compound; system; theory; remark; ⁶⁷Zn quadrupolar coupling constant C_Q [MHz]; quadrupole asymmetry parameter η
amorphous InGaZnO4 (cooled at 270 K/ps); "Zn atom (neighbours O at 1.90, 2.03 and 2.09 Å; H at 1.60 Å; nearest metal Zn at 2.60 Å; 1.6 Å from the defect) at an O vacancy holding one H (charge -1; as H on metal; the missing O was bonded to 1 In, 1 Ga and 2 Zn; nearest metals Zn at 1.8 Å, In at 2.0 Å, Ga at 2.2 Å, Zn at 2.3 Å and In at 3.4 Å)"; HSE06 on r2SCAN geometries; "such values missed their lab check; a learned potential made the glass; it may ionize in a larger cell; metals trap two of the electrons, and in HSE06 such forms are almost never as stable as charge +1; includes a lasting rearrangement of the glass; the sign means little, as η is near 1"; -35.7; 0.89